First-principles data

We ran rev-vdW-DF2 on a Pb substitutional on In in monoclinic ordered In0.25Ga0.5Al0.25P (Pm, monoclinic) (1 in 4) (remark: doubtful: it includes the strain energy of another functional's geometry) and found that its substitution energy is 1.7 eV.
We ran DFT (r2SCAN) on a Sn substitutional on Pd in monoclinic SrZrPdTe3 (P2_1/m, monoclinic) (1 in 4) and found that its substitution energy is 1.8 eV.
When an Au substitutional on Pt in orthorhombic PtTe5 (Cmmm, orthorhombic) (1 in 6) is calculated with optPBE-vdW (remark: doubtful: it includes the strain energy of another functional's geometry), the substitution energy is 0.6 eV.
When a Bi substitutional on Nb in palmierite-type Ba3Nb2O8 (1 in 4) is calculated with DFT (PBEsol), the substitution energy is 7.6 eV.